LDA run on vacancy-compensated Eu-doped Pca2₁ HfO2, Eu on 18.8% of cation sites and vacancies on 4.69% of O sites, no applied stress, random alloy modelled by one Hf26Eu6O61 SQS, single-domain, axis convention: 1 the longest axis, 3 parallel to P on the fluorite-referenced branch (remark: not checked against measurements; the polar phase is strongly distorted; a more distorted form of the stress-free polar phase is lower) finished: d31 = 2.1 pm/V, d32 = -2.2 pm/V, d15 = 3.7 pm/V, d24 = 7.7 pm/V
r2SCAN+rVV10 run on polar orthorhombic (Pca21) Hf0.5Zr0.5O2 with Tm on 12.5% of the cation sites and compensating vacancies on 3.12% of the O sites, stress-free, one quasi-random Hf14Zr14Tm4O62 cell, single domain, axis 1 the long one and 3 along the polarization as counted from fluorite (remark: not checked against measurements) finished: d31 = 2.6 pm/V, d32 = -3.5 pm/V, d15 = 3.8 pm/V, d24 = 10.3 pm/V